| Compound | Symmetry | System | Method | Remark | Result |
|---|---|---|---|---|---|
| AuIn | P2_1/m | - | PET-MAD-S 1.6 (machine-learned potential) | - | shear modulus (Hill average) 18.19 GPa; Young's modulus (Hill average) 50.48 GPa; Poisson's ratio (Hill average) 0.388; longitudinal speed of sound in a polycrystal 2.853 km/s; transverse speed of sound in a polycrystal 1.223 km/s; elastic Debye temperature 148.5 K |
| Ru3CoAgAl4 | Fmm2 | (001) biaxial strain, ε = +2.4% | DFT-r2SCAN | - | spin polarisation near the Fermi level -9.98 %; largest spin moment on one atom 2.111 μB; energy relative to the unstrained cell 10.01 meV/atom; mean in-plane stress, positive in tension 4.883 GPa |
| Sc2PdAl4Ge2 | I4/mmm | - | DFT-r2SCAN | - | density of states within about 0.2 eV of the Fermi level 0.335 states/eV per atom |
| Fe3GaIn2 | P4/mmm | - | PBEsol+DMFT | - | largest lasting moment of a d shell in the paramagnet 1.623 μB; largest instantaneous moment of a d shell 2.196 μB; mass enhancement of the quasiparticles 3.246 |
| Pd5SnAs2 | Immm | lattice parameters set to Ni5SnAs2 values | HSE12s | - | density of states within about 0.2 eV of the Fermi level 0.310 states/eV per atom |
| Ti3Co4 | I4/mmm | - | LAK | doubtful | net moment 0.70 μB per atom |
| TaAl8 | I4/mmm | on the lattice of CrAl8 | TASK | - | density of states within about 0.2 eV of the Fermi level 0.478 states/eV per atom |
| Cu4Zn5 | I4/mmm | (001) biaxial strain, ε = +2% | PET-MAD-S 1.6 (machine-learned potential) | doubtful: it relaxed to a cell whose proportions differ from the given one's by over 8% | volume 12.7 Å³ per atom |
| Ti2Si | I4/mcm | lattice parameters set to Ti2Ge values | DFT-HSE06 | - | density of states within about 0.2 eV of the Fermi level 0.377 states/eV per atom; shear modulus (Hill average) 92.55 GPa; Young's modulus (Hill average) 224.5 GPa; elastic constant C11 243.8 GPa; elastic constant C12 92.89 GPa; elastic constant C13 57.55 GPa |
| InSnSb | I4mm | - | DFT-PBEsol | - | elastic constant C44 18.00 GPa |
| Sr2SnGeP4 | I-4 | - | MACE-MPA-0 (machine-learned potential) | - | lowest optical phonon at the zone centre (negative if imaginary) 54.50 cm⁻¹ |
| ScGeNO2 | Imma | - | TM | - | hole mass (harmonic mean over directions) 0.697 m_e |
| V8W | I4/mmm | - | rev-vdW-DF2 | - | density of states within about 0.2 eV of the Fermi level 1.512 states/eV per atom |
| Sn2Cr3Se8 | C2/m | - | MACE-MPA-0 (machine-learned potential) | - | bulk modulus 25 GPa |
| zinc-blende manganese monotelluride | - | - | DFT-HSE06 | not the ground state | net moment 2.50 μB per atom |
| LaCuZn2Si | Imm2 | - | PET-OMAD-S (machine-learned potential) | - | volume 17.6 Å³ per atom |
| Ca2VO4 | I4/mmm | - | DFT-r2SCAN | - | volume 11.9 Å³ per atom |
| ZnHgSSe | P3m1 | -4.5% equibiaxial strain in (10-10), other strain components zero | vdW-DF-C09 | - | theoretical band gap 0.68 eV |
| BiSF | P4/nmm | - | DFT-HSE06 | - | theoretical smallest direct gap 2.407 eV |
| AgZnTe2 | Amm2 | - | DFT-r2SCAN | doubtful: it includes the strain energy of another functional's geometry | energy relative to the I-42d order -7.545 meV/atom |
| Na4CdAs2 | R-3m | (0001) biaxial strain, ε = -1.2% | DFT-r2SCAN | - | volume 27.7 Å³ per atom |
| MgPbZnSe3 | P6_3mc | 6 GPa | AM05 | - | hole mass (harmonic mean over directions) 0.529 m_e |
| ordered Sn0.5Si6.5Pb | P-42m | (001) biaxial strain, ε = +1.2% | M06-SX | - | theoretical band gap 0.21 eV |
| Ag3AsO3 | R3c | - | HSE06@PBE | - | theoretical band gap 2.80 eV |